## Pb2ZnO2I2 (C2/m)
r2SCAN+rVV10 results
in-plane conduction-band effective mass: 0.44 m₀
me* (DOS): 0.73 m₀
300 K effective density of conduction-band states NC: 1.6e+19 cm^-3
energy separation between the two lowest conduction bands: 0.62 eV
valence-band hole effective mass: 1.1 m₀
in-plane hole effective mass: 0.91 m₀

## In2ZrI4Cl2 (C2/m)
r2SCAN+rVV10 results
in-plane conduction-band effective mass: 0.75 m₀
me* (DOS): 1.2 m₀
300 K effective density of conduction-band states NC: 3.1e+19 cm^-3
energy separation between the two lowest conduction bands: 0.58 eV
valence-band hole effective mass: 1.5 m₀
in-plane hole effective mass: 1.6 m₀

## SrCaAt4 (P2/m)
r2SCAN+rVV10 results
in-plane conduction-band effective mass: 0.28 m₀
me* (DOS): 0.29 m₀
300 K effective density of conduction-band states NC: 4e+18 cm^-3
energy separation between the two lowest conduction bands: 0.21 eV
valence-band hole effective mass: 0.72 m₀
in-plane hole effective mass: 1.5 m₀

## NaP15 (P-1)
r2SCAN+rVV10 results
in-plane conduction-band effective mass: 0.92 m₀
me* (DOS): 1.9 m₀
300 K effective density of conduction-band states NC: 6.7e+19 cm^-3
energy separation between the two lowest conduction bands: 0.04 eV
valence-band hole effective mass: 2.3 m₀
in-plane hole effective mass: 2.0 m₀

## stibnite-type BiSbSe3
r2SCAN+rVV10 results
in-plane conduction-band effective mass: 0.56 m₀
me* (DOS): 0.44 m₀
300 K effective density of conduction-band states NC: 7.4e+18 cm^-3
energy separation between the two lowest conduction bands: 0.29 eV
valence-band hole effective mass: 1.4 m₀
in-plane hole effective mass: 1.1 m₀

## KH2SI (Pmma)
r2SCAN+rVV10 results
in-plane conduction-band effective mass: 0.47 m₀
me* (DOS): 0.43 m₀
300 K effective density of conduction-band states NC: 7.1e+18 cm^-3
energy separation between the two lowest conduction bands: 0.79 eV
valence-band hole effective mass: 1.9 m₀
in-plane hole effective mass: 3.1 m₀

## Ti3Br7Cl (Cm)
r2SCAN+U+rVV10 results
in-plane conduction-band effective mass: 2.7 m₀
me* (DOS): 3.0 m₀
300 K effective density of conduction-band states NC: 1.3e+20 cm^-3
energy separation to the next conduction band of the same spin: 0.08 eV
spin splitting between the conduction band edges: 0.73 eV
valence-band hole effective mass: 1.8 m₀

## KCd3Cl7·4H2O (P2_1/m)
r2SCAN+rVV10 results
in-plane conduction-band effective mass: 0.42 m₀
me* (DOS): 0.43 m₀
300 K effective density of conduction-band states NC: 7.2e+18 cm^-3
energy separation between the two lowest conduction bands: 0.59 eV
valence-band hole effective mass: 3.4 m₀
in-plane hole effective mass: 2.9 m₀

## CdCoCl4 (C2/m)
r2SCAN+U+rVV10 results
in-plane conduction-band effective mass: 37 m₀
me* (DOS): 22 m₀
300 K effective density of conduction-band states NC: 2.6e+21 cm^-3
energy separation to the next conduction band of the same spin: 0.62 eV
valence-band hole effective mass: 2.4 m₀
in-plane hole effective mass: 1.7 m₀

## MoO2Br2 (Pmm2)
r2SCAN+rVV10 results
in-plane conduction-band effective mass: 2.0 m₀
me* (DOS): 5.0 m₀
300 K effective density of conduction-band states NC: 2.8e+20 cm^-3
energy separation between the two lowest conduction bands: 0.51 eV
valence-band hole effective mass: 1.2 m₀
in-plane hole effective mass: 0.95 m₀

## C18H26K2N2O4S4 (P-1)
r2SCAN+rVV10 results
in-plane conduction-band effective mass: 3.4 m₀
me* (DOS): 5.9 m₀
300 K effective density of conduction-band states NC: 3.6e+20 cm^-3
energy separation between the two lowest conduction bands: 0.04 eV
valence-band hole effective mass: 15 m₀
density-of-states mass md* for holes: 10 m₀

## BiSbF8 (P2_1/m)
r2SCAN+rVV10 results
in-plane conduction-band effective mass: 0.75 m₀
me* (DOS): 0.89 m₀
300 K effective density of conduction-band states NC: 2.1e+19 cm^-3
energy separation between the two lowest conduction bands: 0.67 eV
valence-band hole effective mass: 5.5 m₀
in-plane hole effective mass: 3.8 m₀

## TlIrCl6 (C2)
r2SCAN+rVV10 results
in-plane conduction-band effective mass: 2.1 m₀
me* (DOS): 1.6 m₀
300 K effective density of conduction-band states NC: 5.1e+19 cm^-3
energy separation between the two lowest conduction bands: 1.19 eV
valence-band hole effective mass: 1.9 m₀
in-plane hole effective mass: 1.8 m₀

## cobalt thiocyanate (C2/m)
r2SCAN+rVV10 results
in-plane conduction-band effective mass: 4.9 m₀
me* (DOS): 5.7 m₀
300 K effective density of conduction-band states NC: 3.4e+20 cm^-3
energy separation to the next conduction band of the same spin: 0.11 eV
valence-band hole effective mass: 3.1 m₀
in-plane hole effective mass: 2.1 m₀

## antimony(III) oxyfluoride (Pnma)
r2SCAN+rVV10 results
in-plane conduction-band effective mass: 0.51 m₀
me* (DOS): 0.68 m₀
300 K effective density of conduction-band states NC: 1.4e+19 cm^-3
energy separation between the two lowest conduction bands: 0.13 eV
valence-band hole effective mass: 2.9 m₀
in-plane hole effective mass: 6.6 m₀

## palladium phosphide sulfide (Pbcn)
r2SCAN+rVV10 results
in-plane conduction-band effective mass: 0.58 m₀
me* (DOS): 2.5 m₀
300 K effective density of conduction-band states NC: 1e+20 cm^-3
energy separation between the two lowest conduction bands: 0.00 eV
valence-band hole effective mass: 2.0 m₀
in-plane hole effective mass: 4.5 m₀

## U(BH4)4 (Cmcm)
r2SCAN+rVV10 results
in-plane conduction-band effective mass: 4.0 m₀
me* (DOS): 3.8 m₀
300 K effective density of conduction-band states NC: 1.8e+20 cm^-3
energy separation to the next conduction band of the same spin: 0.00 eV
spin splitting between the conduction band edges: 0.99 eV
valence-band hole effective mass: 29 m₀